Calculated properties

At the HSE12 level, Sn substituting for In (site 1 of 3) in In3Ga3P2Sb4 in Cm (1 in 9) shows a density of states within about 0.4 eV of the Fermi level of 0.094 states/eV per atom.

At the HSE06 level, Ge_P in monoclinic SrTiP2O8 in C2/c, monoclinic (on 1 of 8 sublattice sites) shows a lattice constant a of 16.62 Å, a lattice constant b of 5.233 Å, a lattice constant c of 8.294 Å, a mean distance from the doped site to its 4 nearest neighbours of 1.740 Å and a change in volume per atom of 1.216 %.